DFT results

formula & symmetry & method & V/N [Å³/atom] \\
\hline
MgGeP$_2$ (magnesium germanium phosphide) & No. 122 & r²SCAN & 22.0 \\
Hg2SSe & P-4m2 & r²SCAN & 27.8 \\